Q: What does r²SCAN+rVV10 give for MgSiN₂(120) (Pna2₁) on a BaAgSb(101̄2) (P6₃/mmc) substrate?
A: The work of separation is 1.44 J/m², the shortest distance across is 2.45 Å and the interface dipole is 0.41 eV.

Q: What does r²SCAN+rVV10 with HSE06 band edges give for Pnma GeS(100) on Ibam Ba2ZnAs2(010)?
A: The valence offset (film less substrate) is -0.73 eV and the conduction offset (film less substrate) is -0.16 eV.

Task: estimate the r²SCAN+rVV10 result for the Ta₃N₅(110) (pseudobrookite type)/Rh(111) interface.
Answer: spacing 1.69 Å

Q: What does r²SCAN+rVV10 give for the CoSi(001) (FeSi type)/Ir(001) interface?
A: The spacing is 1.67 Å.